Relaxed structures from a DFT study of interstitial C at the Si core of the Lomer edge dislocation in SiC (F-43m)

They can include metastable forms and reference structures, such as a clean host or a free molecule. Learned potentials proposed many of the starting structures, and made any amorphous part.

The defect in the dipole's cell (C281Si280, net moment 2 μB), relaxed in r2SCAN:
561
Lattice="15.3561 -15.482 -1.5404 15.3562 15.482 1.5401 0 0 12.3218" pbc="T T T"
Si 15.3 -13.819 0.001
C 13.905 -12.65 0.001
C 16.951 -12.721 0.001
Si 15.735 -9.392 0.002
Si 18.808 -9.43 0.006
Si 12.729 -9.315 0.001
Si 9.724 -9.203 0.001
C 14.268 -8.26 0.002
C 17.3 -8.297 0.004
C 20.409 -8.334 0.01
C 8.184 -8.189 0.001
C 11.264 -8.202 0.001
Si 6.65 -5.151 0
Si 9.725 -5.154 0.001
Si 12.74 -5.073 0.002
Si 15.74 -4.995 0.003
Si 18.822 -4.947 0.003
Si 21.967 -4.881 0.002
Si 25.119 -4.884 0.001
C 8.188 -4.166 -0.001
C 11.203 -4.06 0.002
C 5.182 -4.043 -0.002
C 14.18 -3.919 0.005
C 17.224 -3.865 0.003
C 20.344 -3.793 0.002
C 26.744 -3.795 0.001
C 23.544 -3.696 0.001
Si 7.055 -0.994 -0.007
Si 9.381 -1.034 0.001
Si 4.16 -0.671 0.003
Si 12.288 -0.74 0.027
Si 1.11 -0.583 0.002
Si 15.29 -0.599 0.002
Si 18.374 -0.521 0.001
Si 28.723 -0.517 0.001
Si 21.557 -0.365 0.001
Si 25.534 -0.365 0.001
C 10.655 0.27 0.044
C 15.058 -14.905 1.541
Si 14.065 -11.562 1.541
Si 17.111 -11.628 1.541
C 18.747 -10.554 1.542
C 15.655 -10.486 1.541
C 12.671 -10.371 1.541
Si 8.184 -7.176 1.541
Si 11.268 -7.182 1.542
Si 14.284 -7.194 1.542
Si 17.321 -7.19 1.544
Si 20.425 -7.194 1.546
Si 23.54 -7.211 1.542
C 6.639 -6.167 1.54
C 9.731 -6.17 1.541
C 12.776 -6.118 1.542
C 15.788 -6.084 1.544
C 18.863 -6.07 1.545
C 21.987 -6.037 1.542
Si 8.189 -3.161 1.538
Si 5.256 -2.998 1.537
Si 11.136 -3.023 1.545
Si 17.109 -2.764 1.543
Si 20.263 -2.668 1.542
Si 26.827 -2.669 1.541
Si 23.545 -2.539 1.541
C 9.616 -2.051 1.544
C 6.779 -2.022 1.53
C 3.924 -1.752 1.542
C 15.486 -1.683 1.544
C 18.572 -1.616 1.542
C 28.522 -1.613 1.541
C 21.778 -1.482 1.541
C 25.314 -1.482 1.541
Si 10.21 1.396 1.518
Si 6.212 1.452 1.536
Si 3.028 1.601 1.541
Si 13.358 1.578 1.536
Si 16.433 1.655 1.54
Si 19.446 1.757 1.541
Si 27.641 1.759 1.541
Si 22.255 2.086 1.541
Si 24.83 2.087 1.541
C 8.13 2.42 1.52
C 11.619 2.643 1.538
C 4.752 2.666 1.54
C 14.777 2.752 1.54
C 17.823 2.83 1.541
C 20.703 3.051 1.541
C 26.381 3.051 1.541
C 23.542 3.324 1.541
Si 9.74 5.93 1.537
Si 12.901 6.031 1.539
Si 15.985 6.086 1.541
Si 18.994 6.167 1.541
Si 22 6.279 1.541
C 8.177 7.107 1.541
C 11.29 7.115 1.537
C 14.414 7.173 1.54
C 17.455 7.221 1.541
C 20.46 7.281 1.541
Si 18.999 10.421 1.54
Si 12.906 10.528 1.541
Si 15.997 10.494 1.541
C 14.511 11.619 1.541
C 17.564 11.58 1.541
Si 14.067 -2.844 1.551
C 12.488 -1.797 1.561
Si 6.587 5.974 1.556
Si 15.305 -13.819 3.081
C 13.909 -12.65 3.081
C 16.959 -12.722 3.081
Si 15.741 -9.394 3.081
Si 18.819 -9.438 3.081
Si 12.731 -9.316 3.081
Si 9.724 -9.203 3.081
C 14.271 -8.263 3.081
C 17.308 -8.302 3.081
C 20.424 -8.348 3.081
C 8.184 -8.189 3.081
C 11.265 -8.203 3.081
Si 6.648 -5.151 3.08
Si 9.722 -5.155 3.081
Si 12.737 -5.075 3.083
Si 15.738 -4.995 3.085
Si 18.82 -4.945 3.082
Si 21.967 -4.88 3.082
Si 25.12 -4.884 3.081
C 8.185 -4.166 3.08
C 11.199 -4.062 3.084
C 5.179 -4.044 3.079
C 14.177 -3.92 3.088
C 17.22 -3.862 3.083
C 20.343 -3.792 3.082
C 26.745 -3.795 3.081
C 23.544 -3.695 3.081
Si 7.041 -1.023 3.079
Si 9.345 -1.041 3.08
Si 4.172 -0.67 3.081
Si 12.218 -0.695 3.083
Si 1.117 -0.582 3.082
Si 15.264 -0.592 3.081
Si 18.364 -0.519 3.081
Si 28.726 -0.516 3.081
Si 21.554 -0.365 3.081
Si 25.534 -0.365 3.081
C 5.889 0.388 3.078
C 10.494 0.367 3.082
C 2.788 0.519 3.081
C 13.59 0.504 3.082
C 16.674 0.571 3.082
C 19.766 0.672 3.082
C 27.321 0.673 3.081
C 22.725 1.07 3.081
C 24.361 1.069 3.081
Si 8.173 3.571 3.077
Si 4.892 3.768 3.083
Si 11.47 3.751 3.079
Si 14.613 3.846 3.081
Si 17.661 3.918 3.081
Si 20.609 4.102 3.081
Si 26.473 4.103 3.081
Si 23.541 4.29 3.081
C 6.581 4.79 3.082
C 9.773 4.769 3.077
C 12.971 4.914 3.08
C 16.069 4.992 3.081
C 19.054 5.111 3.082
C 22.012 5.273 3.081
C 25.069 5.273 3.081
Si 11.291 8.268 3.08
Si 14.404 8.286 3.081
Si 17.445 8.291 3.081
Si 20.458 8.303 3.081
C 9.74 9.44 3.081
C 12.859 9.4 3.08
C 15.94 9.4 3.081
C 18.954 9.372 3.08
Si 14.629 12.722 3.082
Si 17.686 12.664 3.082
C 16.258 13.812 3.082
C 15.058 -14.905 4.621
Si 14.065 -11.562 4.622
Si 17.111 -11.628 4.621
C 18.747 -10.555 4.621
C 15.655 -10.486 4.621
C 12.67 -10.371 4.621
Si 8.183 -7.176 4.621
Si 11.266 -7.182 4.621
Si 14.284 -7.196 4.621
Si 17.321 -7.191 4.62
Si 20.425 -7.194 4.617
Si 23.54 -7.212 4.621
C 6.638 -6.167 4.622
C 9.729 -6.17 4.621
C 12.776 -6.12 4.621
C 15.789 -6.087 4.621
C 18.863 -6.07 4.619
C 21.986 -6.037 4.62
Si 8.186 -3.165 4.622
Si 5.252 -3.003 4.622
Si 11.127 -3.02 4.622
Si 14.051 -2.832 4.622
Si 17.103 -2.762 4.621
Si 20.261 -2.668 4.621
Si 26.828 -2.669 4.622
Si 23.544 -2.539 4.621
C 6.773 -2.033 4.622
C 9.608 -2.047 4.622
C 3.925 -1.751 4.622
C 12.457 -1.77 4.622
C 15.473 -1.677 4.622
C 18.565 -1.614 4.622
C 28.523 -1.613 4.621
C 21.775 -1.481 4.622
C 25.314 -1.482 4.622
Si 6.225 1.442 4.622
Si 10.15 1.426 4.622
Si 3.038 1.601 4.622
Si 13.336 1.589 4.622
Si 16.424 1.658 4.622
Si 19.442 1.758 4.622
Si 27.643 1.759 4.621
Si 22.254 2.086 4.622
Si 24.83 2.087 4.622
C 8.173 2.406 4.622
C 11.6 2.648 4.622
C 4.768 2.661 4.622
C 14.768 2.752 4.622
C 17.818 2.829 4.622
C 20.701 3.05 4.622
C 26.382 3.05 4.621
C 23.542 3.324 4.622
Si 6.611 5.948 4.622
Si 9.747 5.934 4.622
Si 12.903 6.032 4.622
Si 15.985 6.085 4.622
Si 18.994 6.167 4.622
Si 22 6.279 4.621
C 8.184 7.105 4.622
C 11.295 7.118 4.622
C 14.416 7.173 4.622
C 17.455 7.221 4.621
C 20.46 7.281 4.621
Si 18.998 10.42 4.62
Si 12.906 10.528 4.622
Si 15.997 10.494 4.622
C 14.511 11.619 4.622
C 17.563 11.579 4.622
Si 15.3 -13.819 6.162
C 13.905 -12.65 6.162
C 16.951 -12.721 6.162
Si 15.735 -9.393 6.161
Si 18.808 -9.431 6.157
Si 12.729 -9.315 6.161
Si 9.723 -9.203 6.162
C 14.268 -8.261 6.161
C 17.301 -8.298 6.159
C 20.409 -8.334 6.153
C 8.183 -8.189 6.162
C 11.263 -8.202 6.162
Si 6.647 -5.151 6.163
Si 9.722 -5.155 6.162
Si 12.737 -5.075 6.16
Si 15.738 -4.996 6.158
Si 18.821 -4.947 6.159
Si 21.966 -4.881 6.16
Si 25.119 -4.884 6.162
C 8.185 -4.166 6.163
C 11.199 -4.063 6.159
C 5.179 -4.044 6.165
C 14.177 -3.921 6.155
C 17.22 -3.864 6.16
C 20.342 -3.792 6.161
C 26.744 -3.795 6.162
C 23.544 -3.696 6.161
Si 7.041 -1.023 6.165
Si 9.345 -1.041 6.163
Si 4.172 -0.67 6.162
Si 12.218 -0.695 6.16
Si 1.117 -0.582 6.162
Si 15.264 -0.593 6.162
Si 18.363 -0.519 6.162
Si 28.726 -0.516 6.162
Si 21.554 -0.365 6.162
Si 25.534 -0.365 6.162
C 5.889 0.388 6.165
C 10.494 0.367 6.161
C 2.788 0.519 6.162
C 13.59 0.504 6.162
C 16.674 0.571 6.162
C 19.766 0.672 6.162
C 27.321 0.673 6.162
C 22.725 1.069 6.162
C 24.361 1.069 6.162
Si 8.173 3.571 6.166
Si 4.892 3.768 6.161
Si 11.47 3.751 6.164
Si 14.613 3.846 6.162
Si 17.661 3.918 6.162
Si 20.609 4.103 6.162
Si 26.473 4.103 6.162
Si 23.541 4.29 6.162
C 6.581 4.79 6.161
C 9.773 4.769 6.166
C 12.971 4.914 6.163
C 16.069 4.992 6.162
C 19.054 5.111 6.162
C 22.012 5.273 6.162
C 25.069 5.273 6.162
Si 11.291 8.268 6.163
Si 14.404 8.286 6.162
Si 17.445 8.291 6.162
Si 20.458 8.303 6.162
C 9.74 9.44 6.162
C 12.859 9.4 6.163
C 15.94 9.4 6.162
C 18.954 9.373 6.162
Si 14.629 12.722 6.162
Si 17.687 12.665 6.162
C 16.26 13.813 6.162
C 15.05 -14.907 7.702
Si 14.057 -11.561 7.702
Si 17.092 -11.626 7.702
C 15.643 -10.482 7.701
C 18.72 -10.541 7.698
C 12.666 -10.369 7.702
Si 8.184 -7.176 7.702
Si 11.267 -7.182 7.702
Si 14.282 -7.194 7.701
Si 17.318 -7.19 7.7
Si 20.421 -7.193 7.698
Si 23.535 -7.21 7.701
C 6.638 -6.167 7.703
C 9.73 -6.169 7.702
C 12.775 -6.117 7.701
C 15.786 -6.084 7.7
C 18.86 -6.07 7.7
C 21.983 -6.036 7.701
Si 8.189 -3.161 7.705
Si 5.256 -2.998 7.706
Si 11.136 -3.023 7.698
Si 14.067 -2.845 7.692
Si 17.11 -2.765 7.7
Si 20.263 -2.669 7.701
Si 26.827 -2.669 7.702
Si 23.544 -2.539 7.702
C 9.616 -2.051 7.7
C 6.779 -2.023 7.713
C 3.924 -1.752 7.702
C 12.488 -1.797 7.682
C 15.486 -1.684 7.699
C 18.572 -1.616 7.701
C 28.521 -1.613 7.702
C 21.777 -1.482 7.702
C 25.313 -1.482 7.702
Si 10.21 1.396 7.725
Si 6.212 1.452 7.707
Si 3.028 1.601 7.703
Si 13.358 1.578 7.707
Si 16.433 1.655 7.703
Si 19.446 1.757 7.702
Si 27.641 1.759 7.702
Si 22.255 2.086 7.702
Si 24.83 2.087 7.702
C 8.13 2.42 7.724
C 11.619 2.643 7.705
C 4.752 2.665 7.703
C 14.777 2.752 7.703
C 17.823 2.83 7.702
C 20.703 3.051 7.702
C 26.381 3.051 7.702
C 23.542 3.324 7.702
Si 9.74 5.929 7.706
Si 6.587 5.974 7.688
Si 12.901 6.031 7.705
Si 15.985 6.086 7.702
Si 18.994 6.167 7.702
Si 22 6.279 7.702
C 8.177 7.107 7.702
C 11.29 7.115 7.706
C 14.414 7.173 7.703
C 17.455 7.222 7.702
C 20.459 7.281 7.702
Si 18.998 10.42 7.703
Si 12.906 10.528 7.702
Si 15.997 10.494 7.702
C 14.511 11.619 7.702
C 17.563 11.579 7.702
Si 15.284 -13.818 9.242
C 16.914 -12.719 9.242
C 13.893 -12.65 9.242
Si 15.732 -9.392 9.242
Si 18.802 -9.43 9.242
Si 12.728 -9.315 9.242
Si 9.723 -9.202 9.242
C 14.266 -8.26 9.242
C 17.297 -8.296 9.242
C 20.405 -8.334 9.242
C 8.183 -8.188 9.243
C 11.263 -8.202 9.242
Si 6.65 -5.151 9.244
Si 9.725 -5.154 9.243
Si 12.739 -5.073 9.242
Si 15.739 -4.995 9.241
Si 18.822 -4.948 9.242
Si 21.966 -4.881 9.242
Si 25.118 -4.884 9.242
C 8.188 -4.166 9.244
C 11.203 -4.06 9.242
C 5.182 -4.043 9.245
C 14.18 -3.919 9.239
C 17.223 -3.865 9.241
C 20.344 -3.793 9.242
C 26.744 -3.795 9.242
C 23.544 -3.696 9.242
Si 9.381 -1.034 9.243
Si 4.16 -0.671 9.241
Si 12.288 -0.74 9.217
Si 1.11 -0.583 9.242
Si 15.29 -0.599 9.241
Si 18.374 -0.521 9.242
Si 28.723 -0.517 9.242
Si 21.557 -0.366 9.242
Si 25.534 -0.365 9.242
C 10.655 0.27 9.199
C 5.864 0.392 9.247
C 2.774 0.517 9.243
C 13.64 0.486 9.24
C 16.696 0.567 9.242
C 19.775 0.67 9.242
C 27.317 0.672 9.242
C 22.727 1.069 9.242
C 24.361 1.07 9.242
Si 8.06 3.654 9.202
Si 4.846 3.781 9.236
Si 14.621 3.843 9.244
Si 17.665 3.918 9.243
Si 20.61 4.103 9.242
Si 26.47 4.103 9.242
Si 23.54 4.29 9.242
C 6.522 4.843 9.224
C 12.969 4.912 9.245
C 16.072 4.994 9.242
C 19.056 5.112 9.242
C 22.012 5.274 9.242
C 25.068 5.274 9.242
Si 11.289 8.269 9.244
Si 14.403 8.286 9.243
Si 17.444 8.291 9.243
Si 20.458 8.303 9.243
C 9.738 9.441 9.242
C 12.858 9.4 9.243
C 15.94 9.4 9.242
C 18.954 9.372 9.243
Si 14.629 12.722 9.242
Si 17.686 12.664 9.242
C 16.258 13.812 9.242
Si 7.055 -0.995 9.25
Si 11.479 3.728 9.251
C 9.746 4.752 9.258
C 15.05 -14.907 10.783
Si 14.057 -11.561 10.782
Si 17.092 -11.626 10.783
C 15.643 -10.482 10.784
C 18.72 -10.541 10.786
C 12.666 -10.369 10.783
Si 8.185 -7.176 10.783
Si 11.268 -7.181 10.783
Si 14.283 -7.194 10.783
Si 17.318 -7.189 10.784
Si 20.421 -7.193 10.786
Si 23.536 -7.209 10.783
C 6.639 -6.168 10.783
C 9.731 -6.169 10.783
C 12.776 -6.117 10.783
C 15.787 -6.083 10.783
C 18.861 -6.07 10.784
C 21.984 -6.036 10.783
Si 8.194 -3.159 10.783
Si 5.261 -2.994 10.783
Si 11.142 -3.019 10.783
Si 14.071 -2.843 10.783
Si 17.114 -2.766 10.783
Si 20.265 -2.669 10.783
Si 26.827 -2.669 10.782
Si 23.545 -2.539 10.782
C 6.787 -2.018 10.783
C 9.62 -2.047 10.783
C 3.925 -1.751 10.783
C 12.494 -1.792 10.783
C 15.494 -1.686 10.782
C 18.576 -1.617 10.782
C 28.521 -1.613 10.782
C 21.779 -1.482 10.782
C 25.313 -1.482 10.782
Si 10.491 1.239 10.783
Si 6.036 1.482 10.783
Si 2.98 1.608 10.783
Si 13.42 1.57 10.783
C 8.777 1.686 10.784
Si 16.454 1.654 10.782
Si 19.453 1.757 10.782
Si 27.635 1.759 10.782
Si 22.257 2.086 10.782
Si 24.829 2.087 10.782
C 7.711 2.575 10.782
C 11.728 2.617 10.783
C 4.638 2.685 10.783
C 14.817 2.75 10.782
C 17.837 2.83 10.782
C 20.707 3.051 10.782
C 26.378 3.052 10.782
C 23.542 3.325 10.782
Si 9.732 5.933 10.782
Si 6.581 5.978 10.783
Si 12.899 6.032 10.783
Si 15.985 6.086 10.783
Si 18.994 6.167 10.783
Si 22 6.28 10.783
C 8.171 7.109 10.783
C 11.288 7.115 10.783
C 14.414 7.173 10.783
C 17.455 7.221 10.783
C 20.46 7.281 10.783
Si 18.999 10.421 10.784
Si 12.906 10.529 10.782
Si 15.997 10.494 10.782
C 14.511 11.62 10.782
C 17.564 11.58 10.782
C 5.864 0.393 12.318
C 2.774 0.517 12.323
C 13.64 0.486 12.325
C 16.696 0.567 12.323
C 19.776 0.671 12.323
C 27.317 0.672 12.323
C 22.727 1.069 12.323
C 24.362 1.07 12.323
Si 11.479 3.728 12.314
Si 4.846 3.781 12.33
Si 14.621 3.843 12.321
Si 17.665 3.918 12.322
Si 20.61 4.103 12.323
Si 26.47 4.103 12.323
Si 23.54 4.29 12.323
C 6.521 4.843 12.341
C 9.746 4.752 12.307
C 12.968 4.912 12.321
C 16.072 4.994 12.323
C 19.056 5.112 12.323
C 22.012 5.274 12.323
C 25.068 5.274 12.323
Si 11.289 8.269 12.321
Si 14.403 8.286 12.322
Si 17.444 8.291 12.323
Si 20.458 8.302 12.323
C 9.738 9.441 12.323
C 12.858 9.4 12.322
C 15.94 9.4 12.323
C 18.954 9.372 12.323
Si 14.628 12.722 12.323
Si 17.686 12.664 12.323
C 16.258 13.812 12.323
Si 8.06 3.654 12.364
